{"compound": "KTmS2", "space_group": "R-3m", "system": "conduction electrons", "method": "HSE06", "maximum PF/τ at room temperature [×10¹⁰ W/(m K² s)]": 13, "maximum PF/τ at 600 K [×10¹⁰ W/(m K² s)]": 35, "maximum PF/τ at 900 K [×10¹⁰ W/(m K² s)]": 63}
{"compound": "YScO2Se", "space_group": "P2_1/m", "system": "conduction electrons", "method": "r2SCAN + spin-orbit coupling", "maximum PF/τ at room temperature [×10¹⁰ W/(m K² s)]": 7.5, "maximum PF/τ at 600 K [×10¹⁰ W/(m K² s)]": 21, "maximum PF/τ at 900 K [×10¹⁰ W/(m K² s)]": 36}
{"compound": "Ti3SnO8", "space_group": "Immm", "system": "hole transport", "method": "HSE06 + spin-orbit coupling", "maximum PF/τ at room temperature [×10¹⁰ W/(m K² s)]": 5.8, "maximum PF/τ at 600 K [×10¹⁰ W/(m K² s)]": 15, "maximum PF/τ at 900 K [×10¹⁰ W/(m K² s)]": 27}
{"compound": "MgIn2GeN4", "space_group": "I-42m", "system": "hole transport", "method": "r2SCAN + spin-orbit coupling", "remark": "The undoped crystal's own electrons and holes change the coefficient by 10 μV/K or more up to 10¹⁸ per cm³ at 900 K, and the second set's often at heavier doping and lower temperature too. Those values hang on the gap, and on giving electrons and holes the same relaxation time. r2SCAN usually makes a gap too narrow. HSE06 gives these bands a gap of 1.94 eV", "maximum PF/τ at room temperature [×10¹⁰ W/(m K² s)]": 20, "maximum PF/τ at 600 K [×10¹⁰ W/(m K² s)]": 57, "maximum PF/τ at 900 K [×10¹⁰ W/(m K² s)]": 81}